CsCuSe3Th (Cmcm, #63) by r2SCAN+rVV10 => net magnetic moment 0.00 μB per atom